Computed values

Formula; Case; Theory; Average H–Zn bond length (2 bonds of the defect H, 64-site supercell, single k-point) [Å]
ZnSe; Va_Se–H_i pair, charge +1, C2v symmetry; PBEsol at r2SCAN's lattice; 1.781